HSEsol predicts that a neutral In vacancy (site 2 of 2) in Zn3In2Ge3N8 [Cmm2] (32-atom cell) has an electronic DOS in a window of about ±0.4 eV centered on the Fermi energy of 0.148 states/eV per atom.
BLYP gives the Zn(Nb) defect in L12 Ru3Nb (1 in every 8 substituted) an electronic DOS in a window of about ±0.4 eV centered on the Fermi energy of 1.139 states/eV per atom.
PBEsol gives Sc6Rh5Ge [Immm] an electronic DOS in a window of about ±0.4 eV centered on the Fermi energy of 0.493 states/eV per atom.
r²SCAN gives a (100)-oriented Au2Sc2Mg surface [P4/mbm, #127] (7.6-Å-thick slab) a surface formation energy of 1.5 J m⁻².